Computed values

Compound; Symmetry; System; Method; Remark; Result
amorphous oxide of In and Ga in the atomic ratio 1:2; -; "In atom (neighbours O at 2.06, 2.11, 2.13, 2.15 and 2.22 Å; nearest metal Ga at 2.99 Å), quenched structure 5, no defects"; HSE06 ΔSCF on r²SCAN geometries; "not checked against measurements; a learned potential made the glass"; In 3d core-level shift (CLS) from the mean In binding energy in the pristine film 0.25 eV
hexagonal La2O3; P-3m1; Hf on La's site next to interstitial O, charge +1, on the O site with 6 La at 2.73 Å; r²SCAN; such values missed their lab check, which had only other elements; "mean initial-state La 3d binding energy shift of 2 atoms at 3.1 Å from the defect centre, relative to the pristine crystal 0.12 eV; La 3d EB(defective) − EB(pristine) in the initial-state picture for an atom 3.4 Å from the defect centre 0.23 eV; La 3d EB(defective) − EB(pristine) in the initial-state picture for an atom 3.7 Å from the defect centre -0.04 eV; La 3d EB(defective) − EB(pristine) in the initial-state picture for an atom 4.5 Å from the defect centre 0.26 eV"
reaction Al(EtCp)Cl2* → AlCl2* + (EtCp)* on Al/Ru-terminated RuAl(110); -; -; rev-vdW-DF2; this method missed its lab check; ETS relative to the gas-phase reactant -3.07 eV
HfSiO4; #141; La_Hf–V_O complex, charge -2, spin 1/2, about Cs symmetry, nucleus: Si with 3 O at 1.70 to 1.72 Å, 2.99 Å from the atom with the most spin; HSE; the isotropic part lacks core polarization; "smallest-magnitude principal value of the ²⁹Si hyperfine tensor -62.9 MHz; ²⁹Si hyperfine parameter A2 (principal values ordered by magnitude) -73.6 MHz; ²⁹Si A-tensor eigenvalue of greatest magnitude -104 MHz"
HfZrO4; Pc; Au on Hf's site, net spin 1 μB at charge -2 and 0 μB at charge -3; r²SCAN; "it has rearranged away from the named sites; one vibration describes it poorly; such values missed their lab check"; "S (q = -2, from the q = -3 geometry) 81; effective phonon energy ħΩ in charge state -2, along the -2/-3 configuration coordinate 17 meV; S (q = -3, from the q = -2 geometry) 64; effective phonon energy ħΩ in charge state -3, along the -2/-3 configuration coordinate 17 meV; emission FWHM at 0 K for electron capture in charge state -2 0.38 eV"
gas-phase dissociative ionization e⁻ + ZnMe(NMe2) → ZnMe + NMe2⁺ (rearranged) + 2 e⁻; -; -; CCSD(T)//ωB97X-D3(BJ); not checked against measurements; Eth (thermochemical, 0 K) 8.93 eV
clean (11-20) surface of 4H-SiC; -; etch step SF6(g) → 4 F (each on 1 Si) + SF2 (on 1 C) (SF6 breaking its S-F bond), 1.07 nm^2 surface supercell; r²SCAN+rVV10; "not checked against measurements; a spin crossing wasn't calculated"; "Ea from the adsorbed state 0.20 eV; energy of the TS referenced to the separated reactants -0.10 eV; overall activation barrier (maximum energy increase from any state to a subsequent one) 0.20 eV"
bare monoclinic HfO2(-111); -; reaction SiH3(NSi2H6) → SiH3* + NSi2H6* (dissociative adsorption), 1.31 nm² cell; r²SCAN+rVV10; charges from the smooth valence density; "net Bader charge of the reacting Hf at the TS 2.65 e; net Bader charge of the reacting O at the TS -1.43 e; net Bader charge of the reacting Si at the TS 2.81 e; net Bader charge of the reacting N at the TS -2.23 e"
reaction C2H2* → 2 CH* on Si-terminated ZrSi2(021) (axes c < a < b); -; -; harmonic transition-state theory on optB88-vdW//rev-vdW-DF2; the same calculation in rev-vdW-DF2 missed its lab check on barriers; "log10 of the forward rate coefficient in s⁻¹ at 200 °C 1.6; log10 of the forward rate coefficient in s⁻¹ at 300 °C 3.7; log10 of the forward rate coefficient in s⁻¹ at 400 °C 5.1; base-10 logarithm of the per-site reverse rate constant in s⁻¹ at 300 °C and unit coverages -2.3; reactive sticking coefficient at 300 °C (log10) 0.0"
GaAs (F-43m) with 6.25% of the As atoms replaced by Sn (1.4×10²¹ cm⁻³); -; without spin-orbit coupling, periodic arrangement of neutral dopant atoms, undoped bulk r2SCAN cell dimensions; LAK on r²SCAN geometries; the same calculation in HSE06 missed its lab check; "calculated Δ(EC − EV) of the pristine host with the same density p of jellium-compensated holes 0.001 eV; absorption-edge upshift ΔE (undoped host + jellium, same hole concentration p) 0.626 eV; optical mass m_opt with the acceptors replaced by host atoms and jellium at the same hole count 0.456 mₑ; unscreened plasmon energy of the undoped host at matched hole density in a homogeneous neutralizing background 2.04 eV"
amorphous InGaZnO4; -; reaction In-O + H2 → In-H + H-O of one molecule with one In-O bond, at one 2.19 Å bond picked as typical, with the attacked In bonded to 6 O, and the leaving O to 4 In at angles of 108°, 112° and 139° to the bond; rev-vdW-DF2 on r²SCAN+rVV10 geometries; "barely checked against measurements; a learned potential made the glass; other bonds change too; probably about 0.2 eV too low, to judge by coupled cluster on molecules; the search is unsure in glasses with a metal; reducing the cations instead may be far more favourable"; "barrier height ΔE‡ relative to the infinitely separated molecule and glass 1.57 eV; activation barrier ΔE‡ referenced to the molecule's most stable precursor state at the bond 0.86 eV"
PH3 on Al/Cu-terminated θ-CuAl2(101); -; -; RPBE//rev-vdW-DF2; the same calculation in rev-vdW-DF2 missed its lab check; adsorption energy (negative values indicate binding) -0.20 eV